Calculated properties

Calculations on the band of the twist of CH2 bonded to C and O (the higher in wavenumber of 2 such; one mode per cell) at the reacting site after the step O-HfCl3* + glycol → O-HfCl2(OCH2CH2OH)* + HCl (earlier: HfCl4 binds at O-H and loses Cl as HCl) on OH-terminated α-cristobalite SiO₂(101) with 4.9 single Si-OH groups per nm² (1.6 nm² per periodic cell) with r2SCAN+rVV10 (remark: such values missed their lab check in r2SCAN+rVV10; the product may have lower forms) yield a band position (harmonic approximation) of 1296 1/cm.